Computed values

| Formula | Space group | Functional | Result |
|---|---|---|---|
| Ba2NiSb2 | Ibam | r2SCAN+rVV10 | V/N 33.5 Å3/atom |
| Pd2RhSe6 | P-31m | r²SCAN | Se p contribution to the DOS at the Fermi level 74 % |
| KTaS3 | P63mc | HSEsol | calculated lowest direct bandgap 0.66 eV; calculated band gap with SOC 0.66 eV; ρ 4.21 g/cm^3; energy relative to competing phases 48 meV atom⁻¹ |
| Ce3PaSc2 | I4_1/amd | r²SCAN | bulk modulus K 44 GPa |
| RuP | Pnma | r²SCAN | heat of formation -0.63 eV/atom |
| tavorite-type Fe(SO4)(OH) | - | GGA-PBE | net magnetic moment μ 0.00 μB/atom |
| Ba5SrO2(CO4)2 | P2/c | r²SCAN | ρ 5.76 g/cm^3; energy relative to competing phases 59 meV atom⁻¹; cohesion energy 5.64 eV/atom |
| CsCrTe2 | R3m | r²SCAN | heat of formation -0.79 eV/atom |
| GaNbO4 | Pnc2 | DD-r2SCANH with spin-orbit coupling | minimum direct energy gap less the fundamental gap with the dielectric-dependent hybrid DD-r²SCANH 0.10 eV |
| Na13Hg5 | P-3m1 | GGA-PBE | calculated E_gap 0.00 eV |
| ScVF6 | Imma | r2SCAN+U | heat of formation -3.71 eV/atom |
| Cu2Sc3F15 | P2/m | r²SCAN | net magnetic moment μ 0.00 μB/atom |